formula, symmetry, case, method, remark, result
Mg6GeO8, Fm-3m, -0.8% biaxial strain in the (001) plane, PBEsol, doubtful, orientationally averaged effective hole mass (harmonic average) 1.492 m₀
CoRuCu₁₀, "Cm, No. 8", "ordered, space group Imm2", HSE06, doubtful: it includes the strain energy of another functional's geometry, energy relative to the ordered Cm structure -12.78 meV/atom
C₆H₁₀N₂O₄, "Ibam, No. 72", at 4.5 GPa, HSE06+D3(BJ), -, calculated bandgap energy 2.3 eV
vanadium(IV) selenide, "R3m, No. 160", at 0.5 GPa, r²SCAN+D3(BJ), -, cell length a 3.324 Å; lattice parameter c 18.84 Å; calculated density 5.771 g/cm^3; mean nearest-neighbour distance 2.486 Å